DFT results

Crystal & Space group & Case & Method & Energy of cleavage [J/m2] \\
\hline
SnGeSTe & Pm & isolated sheet, 2-layer slab & rVV10 & 0.6 \\